First-principles data

| formula | space group | functional | result |
|---|---|---|---|
| KTl2CaCl5 | Cmc21 | r2SCAN+rVV10 | mean Bader basin volume (K) 21.0 Å³; mean Bader basin volume (Tl) 32.3 Å³; mean Bader basin volume (Ca) 13.3 Å³; mean Bader basin volume (Cl) 33.9 Å³ |
| Sr3H5Br | Cmcm | r²SCAN | mean Bader basin volume (Sr) 19.0 Å³; mean Bader basin volume (H) 12.3 Å³; mean Bader basin volume (Br) 37.3 Å³ |
| YFe5B2 | Immm | r²SCAN | mean Bader basin volume (Y) 13.8 Å³; mean Bader basin volume (Fe) 11.9 Å³; mean Bader basin volume (B) 10.4 Å³ |
| Nb4Zn | Fmmm | r²SCAN | mean Bader basin volume (Nb) 17.6 Å³; mean Bader basin volume (Zn) 16.2 Å³ |
| Mg2MnHfO6 | R3 | r2SCAN+U | mean Bader basin volume (Mg) 4.7 Å³; mean Bader basin volume (Mn) 6.8 Å³; mean Bader basin volume (Hf) 9.9 Å³; mean Bader basin volume (O) 13.0 Å³ |
| LiCaPb | P-6m2 | r²SCAN | mean Bader basin volume (Li) 4.2 Å³; mean Bader basin volume (Ca) 16.3 Å³; mean Bader basin volume (Pb) 56.9 Å³ |
| C12H12N2O8S | P-1 | r2SCAN+rVV10 | mean Bader basin volume (C) 9.1 Å³; mean Bader basin volume (H) 4.1 Å³; mean Bader basin volume (O) 17.0 Å³; mean Bader basin volume (N) 12.8 Å³; mean Bader basin volume (S) 3.6 Å³ |
| ScOs3B4 | Cmcm | r²SCAN | mean Bader basin volume (Sc) 9.4 Å³; mean Bader basin volume (Os) 15.5 Å³; mean Bader basin volume (B) 7.3 Å³ |
| Sc3Mg3PdGe2 | P-62m | r²SCAN | mean Bader basin volume (Sc) 12.9 Å³; mean Bader basin volume (Mg) 6.5 Å³; mean Bader basin volume (Pd) 43.5 Å³; mean Bader basin volume (Ge) 35.6 Å³ |
| Sr2Ir2Al | C2/c | r²SCAN | mean Bader basin volume (Sr) 19.0 Å³; mean Bader basin volume (Ir) 33.3 Å³; mean Bader basin volume (Al) 10.7 Å³ |
| Rb2Pb2Se2S | C2/m | r2SCAN+rVV10 | mean Bader basin volume (Rb) 29.2 Å³; mean Bader basin volume (Pb) 34.0 Å³; mean Bader basin volume (Se) 40.2 Å³; mean Bader basin volume (S) 37.2 Å³ |
| Cu2HgGeTe2Se2 | Fmm2 | r2SCAN+rVV10 | mean Bader basin volume (Cu) 16.0 Å³; mean Bader basin volume (Hg) 27.4 Å³; mean Bader basin volume (Ge) 18.9 Å³; mean Bader basin volume (Te) 34.3 Å³; mean Bader basin volume (Se) 28.5 Å³ |
| SrCuGaF6 | C2 | r²SCAN | mean Bader basin volume (Sr) 18.0 Å³; mean Bader basin volume (Cu) 13.9 Å³; mean Bader basin volume (Ga) 6.4 Å³; mean Bader basin volume (F) 15.1 Å³ |
| TlCuAlF6 | C2 | r2SCAN+U | mean Bader basin volume (Tl) 31.9 Å³; mean Bader basin volume (Cu) 9.1 Å³; mean Bader basin volume (Al) 3.0 Å³; mean Bader basin volume (F) 14.9 Å³ |
| Sr5Au6 | Cmmm | r²SCAN | mean Bader basin volume (Sr) 20.6 Å³; mean Bader basin volume (Au) 35.3 Å³ |
| ZrSeS2 | P21/m | r2SCAN+rVV10 | mean Bader basin volume (Zr) 12.6 Å³; mean Bader basin volume (Se) 26.2 Å³; mean Bader basin volume (S) 25.2 Å³ |